Crystal	Case	Method	Remark	ΔE_HOMO relative to the polar Pca2_1 film, aligned at the anions [eV]	Conduction band edge relative to that of the polar Pca21 film, with levels aligned at the anions [eV]
tetragonal (P42/nmc) Hf0.5Zr0.5O2 with Ba on 6.25% of the cation sites and compensating vacancies on 3.12% of the O sites	clamped to the polar phase's (111) plane at -2% biaxial strain, in its own lowest orientation, one quasi-random Hf15Zr15Ba2O62 cell	HSE06 on r2SCAN+rVV10 geometries	not checked against measurements; the tetragonal cell is distorted, and is tetragonal only on average	0.01	0.04
polar orthorhombic (Pca21) ZrO2 with Nd on 6.25% of the cation sites and compensating vacancies on 1.56% of the O sites	clamped to the polar phase's (111) plane at -2% biaxial strain, in its own lowest orientation, one quasi-random Zr30Nd2O63 cell	HSE06 on r2SCAN+rVV10 geometries	not checked against measurements; 4f levels left out	0.00	0.00